DFT results

At the DFT-PBEsol level, the neutral V_Ru defect (site 2 of 2) in LaBiRu2O6 in No. 146 (30-atom simulation cell) (remark: doubtful: the average over energy may be far from the value at the Fermi level itself, and can even change the other way) shows a density of states within about 0.4 eV of the Fermi level of 0.698 states/eV per atom.

According to hybrid DFT (HSE06), the Cl_O defect in Bi3Se3O in No. 176 (sublattice concentration 1/4) (remark: doubtful) has a substitution energy of 1.31 eV.

According to hybrid DFT (HSE06), Cd2Zn3S5(010) surface in No. 8 (d_slab = 7.8 Å) has a surface energy of 0.41 J/m2.

At the hybrid DFT (HSE06) level, the neutral V_Ag defect in Mg2AgO6I in No. 146 (40-atom supercell, referenced to the pure elements) (remark: doubtful: it includes the strain energy of another functional's geometry) shows a defect formation energy of 1.47 eV.

At the r2SCAN+rVV10 level, Fe2Ni3Cu(101) surface in No. 123 (d_slab = 12.1 Å) shows a density of states within about 0.2 eV of the Fermi level of 0.680 states/eV per atom, a spin polarisation near the Fermi level of -53.34 % and a largest spin moment on one atom of 3.170 μB.

At the vdW-DF2 level, a neutral Sn-on-S antisite (next to 2 Mo and 1 W) in a sheet of SnWMoS6 (27-atom cell, from the pure elements) (remark: doubtful: it includes the strain energy of another functional's geometry) shows a defect formation energy of 1.76 eV.

At the hybrid DFT (HSE06) level, BeHg2S3 in No. 36 shows a volume of 21.2 Å³/atom.

At the DFT (LDA) level, Zr6C5 in No. 12 shows a density of states within about 0.4 eV of the Fermi level of 0.297 states/eV per atom.